[r2SCAN+rVV10] wurtzite AlN(0001) film sandwiched between O-terminated RuO2(100) electrodes under short-circuit conditions, 8 cation planes thick, rutile RuO2 strained to fit the film, single domain, at the interface that the polarization points away from (remark: not checked against measurements; an electrode reconstructed; an interface reacted): areal density of contacts from the film's N to the electrode's Ru = 14.4 per nm², shortest length of contacts from the film's N to the electrode's Ru = 1.72 Å, mean length of contacts from the film's N to the electrode's Ru = 2.01 Å, areal density of contacts from the film's Al to the electrode's O = 15.6 per nm², shortest length of contacts from the film's Al to the electrode's O = 1.78 Å, mean length of contacts from the film's Al to the electrode's O = 1.83 Å
[HSE06 hybrid DFT] tetragonal P42/nmc Hf0.5Zr0.5O2 with La substituting 12.5% of the cation sites and charge-compensating vacancies on 3.12% of the O sites, fully relaxed Hf14Zr14La4O62 supercell, one special quasi-random structure (remark: not checked against measurements; the tetragonal cell is distorted, and is tetragonal only on average): mean optical permittivity = 4.50
[a collision-limit estimate on ωB97M-V//PBE0-D3(BJ) with Lindemann falloff] gas-phase reaction O3 → O2 + O (remark: not checked against measurements; unsure, as CCSD(T) disagrees; spin-contaminated): log10 of an upper bound on the rate constant in s⁻¹ (300 °C, in 100 Pa of N2) = 1.8
[a collision-limit estimate on CCSD(T)//PBE0-D3(BJ)] gas-phase reaction GaCl2(OH) → GaCl(OH) + Cl (remark: not checked against measurements): log10 of an upper bound on the high-pressure rate constant in s⁻¹ (200 °C) = -28.4, log10 of an upper bound on the high-pressure rate constant in s⁻¹ (300 °C) = -20.5, log10 of an upper bound on the high-pressure rate constant in s⁻¹ (400 °C) = -15.0